Simulation summary

## substitutional molybdenum on an ruthenium site in a-Ru₃₇Ta₃₇N₂₆, site-averaged
RPBE on r2SCAN geometries results
remark: not checked against measurements; a learned potential made the glass; only 2 sites gave a value
substitution energy relative to bulk Mo and bulk Ru: 0.41 eV

## a stack of monoclinic HfO2(010) between Pt(111) electrodes, interface 2
PBEsol results
remark: one small model of the interface; the same calculation in HSE06 failed its lab check
metal–dielectric conduction band offset (CBO) relative to EF: 1.79 eV